VHf2Se6, ultrathin sheet, +2.4% equibiaxial in-plane strain | DFT (PBEsol) | mean density of states in a window of roughly ±0.2 eV centred on E_F 0.548 states/eV per atom | spin polarization near the Fermi level 86.68 % | largest atomic spin magnetic moment 1.132 Bohr magnetons | E(ε) − E(0) 9.964 meV atom⁻¹ | mean in-plane 2D stress (positive = tensile) 1.683 N/m